{"formula": "O vacancy decorated with 2 H near the interface of amorphous SiO₂ on amorphous InGaZnO₄ (model no. 2)", "case": "1.8 Å into the a-SiO₂ from interface 2", "xc": "r²SCAN", "remark": "one site in one model; the passivant doesn't stay bonded at the defect; its depth differs with its charge; the same calculation in HSE06 missed its lab check", "E_t − E_v (+4/+2), a-InGaZnO₄ [eV]": 1.41}
{"formula": "a Ga vacancy near the interface of amorphous Al2O3 on amorphous InGaZnO4", "case": "0.4 Å into the amorphous InGaZnO4 from interface 1", "xc": "TASK", "remark": "one site in one model; includes a wider rearrangement of the stack; the same calculation in HSE06 missed its lab check", "E_t − E_v (+1/-1), a-InGaZnO₄ [eV]": 1.37, "E_t − E_v (+1/-3), a-InGaZnO₄ [eV]": 1.01}